First-principles data

Ca2As2O7 in P-1 was studied in GGA-PBEsol, where its volume equals 13.0 Å³/atom.

Within PET-OMat-S (machine-learned potential), D019 Mn3Ge is found to have a volume of 11.8 Å³/atom.

Within PET-OMat-S (machine-learned potential), Ir2CuAgAl4 in C222, #21 is found to have a volume of 14.3 Å³/atom.

Within MACE-MPA-0 (machine-learned potential), Hg2Cu3 in C2/m is found to have a bulk modulus of 85 GPa.

Mo2GeSi3 in Cm was studied in GGA-PBEsol (remark: without LO-TO splitting), where its top optical phonon equals 415 cm-1.

Within PET-OMAD-S (machine-learned potential), HfZrZn2 in P4mm, #99 is found to have an elastic constant C44 of 67.67 GPa, a Poisson's ratio (Hill average) of 0.293, a longitudinal speed of sound in a polycrystal of 4.104 km/s, a transverse speed of sound in a polycrystal of 2.218 km/s and an elastic Debye temperature of 282.1 K.

Within HSE, PtPd in Pmmn, #59 is found to have a volume of 15.0 Å³/atom.

In2SrF4 in I4/mmm was studied in r2SCAN+rVV10, where its mean electron mass equals 0.39 m_e.

Mg2Hg4Se5Te in P3m1, #156 (using the Mg2Cd4Se5Te cell parameters) was studied in r²SCAN, where its lowest optical phonon at the zone centre (negative if imaginary) equals 15.30 cm⁻¹.

Within r²SCAN, KRhSe2 in R-3m, #166 is found to have a calculated band gap of 1.04 eV.

ScCuSn in P63mc, #186 was studied in HSE, where its density of states within about 0.2 eV of the Fermi level equals 0.125 states/eV per atom.

Ni4MnCu3 in Fmm2 was studied in AM05, where its density of states within about 0.4 eV of the Fermi level equals 1.090 states/eV per atom, its spin polarisation near the Fermi level equals -22.08 % and its largest spin moment on one atom equals 3.281 μB.